r2SCAN+rVV10 run on a-Ta₁₈.₇Pb₉.₇Ti₂.₇Ge₂.₃O₆₆.₆ (remark: a learned potential made the glass; this method failed its lab check; its conductivities tend to be low) finished: thermal conductivity at 600 K from Allen-Feldman theory = 0.648 W m-1 K-1
r2SCAN+rVV10 run on a-GeTeSe (atomic ratio Ge:Te:Se = 13:37:50) (remark: a learned potential made the glass; its conductivities tend to be high) finished: minimum thermal conductivity at room temperature (Cahill-Pohl model) = 0.23 W m-1 K-1, high-T Cahill-Watson-Pohl minimum thermal conductivity = 0.24 W m-1 K-1, longitudinal sound velocity vl = 2.11 km s⁻¹, shear wave velocity = 1.12 km s⁻¹
r2SCAN+rVV10 run on a-SbTe (atomic ratio Sb:Te = 16:84) (remark: a learned potential made the glass; its conductivities tend to be high) finished: minimum thermal conductivity at room temperature (Cahill-Pohl model) = 0.23 W m-1 K-1, high-T Cahill-Watson-Pohl minimum thermal conductivity = 0.24 W m-1 K-1, longitudinal sound velocity vl = 2.24 km s⁻¹, shear wave velocity = 1.19 km s⁻¹
r2SCAN+rVV10 run on a-GeAsSe (atomic ratio Ge:As:Se = 30:39:31) (remark: a learned potential made the glass; its conductivities tend to be high) finished: minimum thermal conductivity at room temperature (Cahill-Pohl model) = 0.36 W m-1 K-1, high-T Cahill-Watson-Pohl minimum thermal conductivity = 0.37 W m-1 K-1, longitudinal sound velocity vl = 2.83 km s⁻¹, shear wave velocity = 1.56 km s⁻¹
r2SCAN+rVV10 run on amorphous Si70N13O9H8 at 2.172 g/cm³ (remark: a learned potential made the glass; this method failed its lab check; its conductivities tend to be low) finished: thermal conductivity at 100 K from Allen-Feldman theory = 0.358 W m-1 K-1, thermal conductivity at 150 K from Allen-Feldman theory = 0.475 W m-1 K-1, thermal conductivity at 200 K from Allen-Feldman theory = 0.544 W m-1 K-1, thermal conductivity at 250 K from Allen-Feldman theory = 0.585 W m-1 K-1, thermal conductivity at 400 K from Allen-Feldman theory = 0.640 W m-1 K-1, thermal conductivity at 500 K from Allen-Feldman theory = 0.655 W m-1 K-1
DFT-HSE06 run on a-SiO₂, As_{O} defect (remark: this method failed its lab check; a learned potential made the glass; HSE06 spreads holes too much in silica) finished: standard deviation of the (+1/0) charge transition level above the VBM across sites = 0.44 eV, standard deviation of the (0/-1) charge transition level above the VBM across sites = 0.10 eV
r2SCAN+rVV10 run on a-AsSeS (atomic ratio As:Se:S = 18:43:39) (remark: a learned potential made the glass; this method failed its lab check; its conductivities tend to be low) finished: Allen–Feldman (AF) thermal conductivity at room temperature = 0.137 W m-1 K-1, thermal diffusivity coefficient at room temperature = 0.103 mm²/s
DFT-HSE06 run on a-Al₂O₃, Fe_{Al} defect, mean value for the sites sampled (remark: this method failed its lab check; a learned potential made the glass) finished: E(+/0) - E_VBM = 0.77 eV, E_CBM - E(+/0) = 4.70 eV, E(0/-) - E_VBM = 3.58 eV, E_CBM - E(0/-) = 1.88 eV